ζ-Sn3Cu10 (P63/m, hexagonal), As at the Sn position (As_Sn), 1 in every 6 substituted
functional: r2SCAN
substitution energy: 0.44 eV

ZnLiKTe2 (100) surface (I-4m2, tetragonal), 17.3 Å slab
functional: r²SCAN+D3(BJ)-ATM
VBM depth below vacuum: 4.38 eV

B7N4P3 (Imm2, orthorhombic)
functional: r²SCAN+D3(BJ)
remark: doubtful
average electronic part of the relative permittivity: 7.273
polarization-averaged long-wavelength refractive index: 2.697

Ge7S2SeTe4 (Cm, monoclinic), Sb at the Te position (Sb_Te) (site 4 of 4), 1 in every 12 substituted
functional: PBEsol
⟨d⟩ from the doped site to its 6 NNs: 2.871 Å

Cd3SnSe4 (I-42m), (100) surface, 12.5 Å film
functional: AM05
remark: doubtful: it includes the strain energy of another functional's geometry
surface formation energy: 0.57 J m-2

In5Ga2As7 (R3m), neutral Ga vacancy (site 2 of 2), 42-atom cell, from the pure elements
functional: PET-OMat-S+D3(BJ) (machine-learned potential)
defect formation energy: 2.97 eV

Tl2GeSe3 (P-1, triclinic), B at the Ge position (B_Ge), 1 in every 6 substituted
functional: PBEsol
theoretical widest DOS gap near the Fermi level EF: 0.706 eV
theoretical energy of the lowest unoccupied state relative to the highest occupied state: 0.000 eV
expt.: undoped Tl2GeSe3 (triclinic, P-1): band gap 1.7 eV

Ni3NbCa2As4 (P-4m2, tetragonal), neutral Ni-site vacancy (V_Ni) (4-fold site), periodic cell with 30 atoms
functional: optPBE-vdW
DOS near EF (about ±0.4 eV): 0.500 states/eV per atom

MnMg3O4 (I4/mmm, tetragonal)
functional: r2SCAN
remark: not the ground state
highest spin magnetic moment among all atomic sites: 4.337 μ_B

Ga4CaO7 (C2/c, monoclinic), C at the O position (C_O) (site 1 of 4), 1 in every 14 substituted
functional: N12
substitution energy: 7.77 eV

CsRb2OsO4 (I-4m2), Ir substituting for Os, 1 in 4
functional: r2SCAN
unit-cell parameter a: 6.616 Å
unit-cell parameter c: 7.721 Å
⟨d⟩ from the doped site to its 4 NNs: 1.877 Å
relative change in mean atomic volume: -0.103 %

Li4WO5 (P-1), Pb substituting for Li (site 2 of 5), 1 in 16
functional: PBEsol
substitution energy: 5.38 eV

MnZrBa2O6 (Fm-3m, cubic)
functional: PBEsol
remark: not the ground state
highest spin magnetic moment among all atomic sites: 2.479 μ_B
ν_VRH: 0.243
longitudinal sound velocity vl (polycrystalline): 6.908 km s⁻¹
transverse sound velocity vt of the polycrystalline aggregate: 4.024 km s⁻¹
Debye temperature from elastic constants: 566.9 K

M-type LuTaO4 (C2/c)
functional: LC-ωPBE
theoretical widest DOS gap near the Fermi level EF: 11.38 eV
theoretical energy of the lowest unoccupied state relative to the highest occupied state: 11.38 eV

GaLaN2 (P3121, trigonal)
functional: HSE06
theoretical VBM–CBM gap: 3.82 eV

GaIr2Y5 (Fmmm, orthorhombic), Hg at the Ga position (Hg_Ga), 1 in every 4 substituted
functional: r2SCAN
unit-cell parameter a: 10.88 Å
b-axis length: 10.88 Å
unit-cell parameter c: 13.37 Å
⟨d⟩ from the doped site to its 10 NNs: 3.305 Å
relative change in mean atomic volume: 0.667 %

two-layer pseudowollastonite (CaSiO3) (C2/c), Cr substituting for Si (site 2 of 2), 1 in 6
functional: HSE06
remark: doubtful: two programs disagree under PBEsol
highest spin magnetic moment among all atomic sites: 1.590 μ_B

Zn2Hg3Cd2Te7 (P1, triclinic)
functional: vdW-DF3-opt2
theoretical energy of the lowest unoccupied state relative to the highest occupied state: 0.050 eV

monoclinic Lu2O3 (100) surface (C2/m, monoclinic), 17.9 Å slab
functional: PBEsol
VBM depth below vacuum: 5.31 eV

Au3BaGe (100) surface (I4mm, tetragonal), 9.5 Å slab
functional: HSE06
theoretical VBM–CBM gap: 0.00 eV

IrGeSe (P21), (001) surface, 14.2 Å film
functional: OFR2
remark: doubtful: it includes the strain energy of another functional's geometry
surface formation energy: 1.07 J m-2

Mo2C (Pnnm), (110) surface, 10.4 Å film
functional: HSE06
E_vac − EF: 3.82 eV
expt.: Mo2C (phase not stated): work function 4.74 eV

Ga2LaSi2 (P-3m1, trigonal)
functional: PET-OMat-S (machine-learned potential)
volume per atom: 22.1 A^3/atom

Ag2B2SSe3 (100) surface (C2, monoclinic), 4.5 Å slab
functional: r2SCAN
surface formation energy: 0.63 J m-2

Be2Cl3I (Cm, monoclinic), Cu at the Be position (Cu_Be), 1 in every 12 substituted
functional: HSE06+D3(BJ)
theoretical widest DOS gap near the Fermi level EF: 4.472 eV
theoretical energy of the lowest unoccupied state relative to the highest occupied state: 1.763 eV
total magnetization of the cell: 1 μ_B
highest spin magnetic moment among all atomic sites: 0.597 μ_B

PdPt6La2B (R-3m, rhombohedral), Y at the La position (Y_La), 1 in every 8 substituted
functional: r2SCAN
substitution energy: 0.18 eV

RuTiO3 (001) surface (P21/m, monoclinic), 13.4 Å slab
functional: PBEsol
theoretical lowest direct bandgap: 0.907 eV

Ir2RuW3 (101) surface (P4/mmm, tetragonal), 10.7 Å slab
functional: TM
E_vac − EF: 4.60 eV

Nb4TiC4 (001) surface (I4/m, tetragonal), 8.9 Å slab
functional: r2SCAN
E_vac − EF: 3.73 eV

Al8In (001) surface (I4/mmm, tetragonal), 6.0 Å slab
functional: r2SCAN
E_vac − EF: 4.53 eV

Zn5PdPt4 (110) surface (P4/mmm, tetragonal), 6.0 Å slab
functional: r²SCAN+SOC
remark: doubtful: it includes the strain energy of another functional's geometry
surface formation energy: 1.70 J m-2

PtSnZr2Se8 (P3m1, trigonal), neutral Pt on the Zr site (Pt_Zr) (site 1 of 2), periodic cell with 36 atoms
functional: r²SCAN+D3(BJ)-ATM
theoretical widest DOS gap near the Fermi level EF: 0.386 eV
theoretical energy of the lowest unoccupied state relative to the highest occupied state: 0.386 eV